Simulation summary

r2SCAN + T-matrix and Boltzmann transport predicts that As on O's site in alpha-Ga2O3 [R-3c] (charge +5, As relaxed off the site, like an interstitial beside a vacancy, no free-carrier scattering, 1e20 defects/cm³, averaged over directions) (remark: this method missed its lab check on dopants that give free carriers; the defect's scattering is probably a little low; rough, as a distortion around the defect is nearly unstable) has a lattice thermal conductivity at 300 K (free paths limited by boundaries to 20 nm) of 4.30 W/(m K), a lattice thermal conductivity at 300 K (free paths limited by boundaries to 100 nm) of 5.59 W/(m K) and a lattice thermal conductivity at 300 K (free paths limited by boundaries to 1000 nm) of 7.25 W/(m K).
ωB97M-V/C-PCM//B3LYP-D4 gives the aqueous reaction H2O2 + SiF(OH)(OSiH3)2 → SiF(OH)(OOH)(OSiH3) + SiH3(OH) (undissociated molecules at 1 mol/L in pure water, no explicit solvent) (remark: checked against only a few measurements) a Gibbs energy of reaction at 25 °C of 34.3 kJ/mol.
GGA-PBEsol gives the band of the Mo-F stretch of F bonded to Mo (one mode per cell) at the reacting site after the step O-H* + (O)2MoF4* → (O)3MoF3* + HF (earlier: MoF6 binds at O-H and loses F as HF, then the grafted group loses F as HF to another O-H) on hydroxylated α-Al2O3(0001), with 15.3 bridging OH per nm² (1.4 nm² cell) (remark: the product may have lower forms) a mean length of the stretching bonds of 1.875 Å.
r2SCAN on HSE06 geometries predicts that the complex formed by interstitial O and interstitial O in cubic yttrium sesquioxide [Ia3̄] (charge -1, spin 1/2, about C1 symmetry, nucleus: Y with 7 O at 2.23 to 2.37 Å, 2.26 Å from the atom with the most spin) (remark: this charge is never the stable one) has a net spin on the atom (in its Voronoi cell) of -0.007 electrons.
rev-vdW-DF2 gives dissociation of adsorbed cyclo[CH₂CH₂CH₂CH₂CH₂CH₂] into adsorbed cyclo[CH₂CH₂CH₂CH₂CH₂CH] and adsorbed H on the Mo/Si-terminated tetragonal MoSi₂(110) slab (remark: this method missed its lab check) an activation barrier from the adsorbed reactant of 1.04 eV and an energy of the transition state relative to the gas-phase reactant of 0.38 eV.
TASK gives substitutional S on the O site near the interface of amorphous Al₂O₃ on monolayer MoS₂ (z = 6.6 Å into a-Al₂O₃ (z = 0 at interface 1), bonding neighbors: 3 Al) (remark: one site in one model; a metastable level in HSE06; includes a wider rearrangement of the stack; the same calculation in HSE06 missed its lab check) a transition level above valence band of monolayer MoS2 (+2/+1) of 1.69 eV.
r2SCAN+rVV10 predicts that isolated Ca atom on free-standing monolayer 1H-MoS₂ with one Re-for-Mo substitution (at its adsorption site) (remark: this method missed its lab check) has a distance from the sheet's mid-plane of 3.32 Å.
binary-encounter-Bethe (BEB) theory on G0W0 levels//ωB97X-D3(BJ) predicts that gaseous AsMe2(iPr) (name: isopropyldimethylarsine) (remark: not checked against measurements) has an electron-impact ionization rate coefficient (Maxwellian electrons, kT = 2 eV) of 6.7e-16 m³/s, an electron-impact ionization rate coefficient (Maxwellian electrons, kT = 3 eV) of 4.9e-15 m³/s, an electron-impact ionization rate coefficient (Maxwellian electrons, kT = 5 eV) of 3e-14 m³/s and an electron-impact ionization rate coefficient (Maxwellian electrons, kT = 10 eV) of 1.5e-13 m³/s.
r2SCAN+rVV10 predicts that the etch step (*Si)2(*SiF)SiF → the surface without it + SiF2(g) (SiF2 leaving, with its neighbour's F; biaxially strained by +2%) on Si(100)-(2×1), with one F on each dimer atom (1.23 nm² cell) (remark: this method missed its lab check on desorption; for the first to leave a perfect terrace) has a reaction energy (to the separated products) of 5.20 eV and a desorption energy of the gaseous product of 0.44 eV.
r²SCAN predicts that amorphous Na₂Si₂O₅ with one added Mo atom (in charge state 0, mean value across supercells) (remark: a learned potential made the glass) has a Bader charge of Mo (at the start of migration) of 1.25 e, a net spin moment (at the start of migration) of 2 μB, a distance from Mo to its nearest atom (at the start of migration) of 1.88 Å and a strain energy of the glass (at the start of migration) of 9.28 eV.
PBEsol on HSE06 geometries predicts that Mg on B's site next to O on N's site in h-BN [P63/mmc] (at the measured lattice, charge -1, spin 1/2, about Cs symmetry, nucleus: N with 3 B at 1.44 to 1.51 Å and 1 Mg at 2.29 Å, 1.51 Å from the atom with the most spin) has an isotropic ¹⁴N hyperfine coupling a of 16.7 MHz, an axial ¹⁴N hyperfine coupling b (A∥ = a + 2b) of 1.74 MHz and a net spin on the atom (in its Voronoi cell) of 0.043 electrons.
HSE gives the complex formed by a F atom occupying an O lattice site and a Ge atom occupying a Zr lattice site in monoclinic zirconium(IV) oxide (charge 0, spin 1/2, on the O site with 3 Zr at a mean 2.09 Å, about C1 symmetry, nucleus: F with 2 Zr at 2.10 to 2.22 Å, part of the defect, 2.48 Å from the atom with the most spin) (remark: this charge is never the stable one) a net spin on the atom (in its Voronoi cell) of 0.041 electrons, a net s spin on the atom (in its PAW sphere) of 0.003 electrons and a net p spin on the atom (in its PAW sphere) of 0.017 electrons.
DD-RSH-CAM predicts that a Te atom occupying a Se lattice site in wurtzite cadmium(II) selenide (remark: a charge may not be stable; a further charge may be stable) has a highest stable charge of 2 e and a lowest stable charge of 0.00 e.
rev-vdW-DF2 predicts that an ordered monolayer of the phosphonic acid C12H27O3P (R-PO(OH)2 → RPO3* + H2, R = dodecyl) on (111) face of bare copper (remark: not checked against measurements; a small difference, which magnifies errors; at one density or more, the molecules pull a cation off the surface, and may etch it) has a reaction energy per added molecule (on going from 4.55 to 5.21 per nm², negative if favourable) of 0.0 eV.
HSE06-D3(BJ)//r2SCAN+rVV10 predicts that the ligand transfer Cl* + Hhfac → hfac* + HCl, which hands hfac to a top Ga atom (originally bonded to 3 N and 2 Cl) on 3/4-ML Cl-covered GaN(0001) (ML = one Cl per top Ga) (1.05 nm^2 surface supercell) (remark: not checked against measurements; the polar slab has an unscreened field) has an adsorption energy before reaction (negative if bound) of -0.44 eV and a reaction energy (from the separated reactants to the separated products, in the surface's lowest form found) of 0.47 eV.
r2SCAN-D4//ωB97X-D3(BJ) gives the gas-phase ion-pair formation e⁻ + Se(NHMe)(NEtMe) → Se(NEtMe)⁻ + NHMe⁺ (rearranged) + e⁻ (remark: not checked against measurements) a thermochemical threshold energy at 0 K of 6.58 eV.